DFT results

| compound | system | theory | remark | result |
|---|---|---|---|---|
| clean β-Si3N4(0001) surface | surface N atom (bonded to 3 Si; 0.4 Å below the adsorbate-free surface's top heavy atom; one of 2 alike) beside reacted WF6 (split into F4W (on N and Si) and 2 × F (on Si)), areal coverage of 0.67 per square nanometer | HSE06 ΔSCF on r²SCAN+rVV10 geometries | its lab check passed, but had no case like this; the surface is metastable, as it has a lower form; other products may be lower | N 1s core-level binding energy (CLBE, from the surface's pre-adsorption vacuum level, aligned to one measured peak) 402.53 eV; ΔEB(N 1s) relative to the substrate line -0.13 eV |
| surface of dried amorphous SiO2, with exposed Si atoms under strain and 1.4 free OH per square nanometre | N atom (in C9H17N2Zr; bonded to 2 C and Zr; N-C 1.44 to 1.46 Å, N-Zr 2.05 Å) of reacted ZrCp(NMe2)3 (split into C9H17N2Zr (on O) and C2H6N (on Si)), areal coverage of 0.69 per square nanometer | HSE06 ΔSCF on r²SCAN+rVV10 geometries | its lab check passed, but had no case like this; one small patch, and a learned potential made the glass; the surface is metastable, as it has a lower form; other products may be lower | N 1s core-level binding energy (CLBE, from the surface's pre-adsorption vacuum level, aligned to one measured peak) 403.23 eV |
| Ru(0001) (clean surface) | N atom (bonded to 2 C and Hf) of intact adsorbed Hf(NMe2)4, areal coverage of 0.99 per square nanometer | r²SCAN ΔSCF on r²SCAN+rVV10 geometries | its lab check passed, but had no case like this; the hole is probably overscreened in this small cell; a charge-transfer final state, so the main line may lie higher | EB(N 1s) (EF = 0, calibrated to one experimental line) 398.03 eV |